formula; system; theory; remark; conductivity effective mass of the undoped host with an equal hole concentration in jellium [mₑ]; unscreened plasma energy of the undoped host at the same hole concentration with a jellium background [eV]
2H-WSe2 (P63/mmc) with Zr on 4.17% of the W sites (6.7×10²⁰ cm⁻³); bulk layered crystal, periodic array of neutral dopants, at the undoped r2SCAN+rVV10 lattice, no spin-orbit coupling; r²SCAN on r²SCAN+rVV10 geometries; "the same calculation in HSE06 missed its lab check; the sampled k-points may miss some valleys"; 0.874; 1.46